Q: What does DFT (r2SCAN) give for LaC$_{8}$ (space group Fddd, orthorhombic)?
A: The density is 3.90 g/cm³, the E$_{hull}$ (compound itself excluded from the hull) is 28 meV atom⁻¹, the E$_{coh}$ is 7.29 eV/atom and the electronic density of states at the Fermi level N(E$_{F}$) is 0.15 per eV per atom.

Q: What does PBE0 give for BaLiCl$_{3}$ (space group R$\bar{3}$c, rhombohedral)?
A: The magnetic moment is 0.00 μB per atom.

Task: estimate the hybrid DFT (HSE06) result for BiLi$_{3}$S$_{4}$ (space group I$\bar{4}$2m, tetragonal).
Answer: computed E$_{g}$ 2.11 eV

Q: What does r²SCAN+D4 give for Si$_{5}$N$_{2}$Te$_{2}$Cl$_{10}$ (space group P1, triclinic)?
A: The magnetic moment is 0.00 μB per atom.

Task: estimate the HSEsol result for ZnMg$_{3}$Se$_{4}$ (space group P$\bar{4}$3m, cubic).
Answer: computed E$_{g}$ 3.14 eV

Q: What does DFT (r2SCAN) give for Nd2O2(O2) (space group C2/m) (remark: 4f levels left out)?
A: The computed E$_{g}$ is 4.06 eV.

Task: estimate the DFT (r2SCAN) result for InMg$_{2}$NaS$_{4}$ (space group I$\bar{4}$2m, tetragonal).
Answer: atomic volume 24.6 Å³/atom

Task: estimate the DFT (r2SCAN) result for Co$_{2}$KS$_{2}$ (space group I4/mmm, tetragonal) (remark: the magnetic order is undecided).
Answer: maximum atomic magnetic moment μ$_{max}$ 2.20 μ_B, magnetization 0.00 T, unsigned degree of spin polarisation at E$_{F}$ 0.0 % and energy change from FM to the most stable non-FM ordering -1 meV per magnetic atom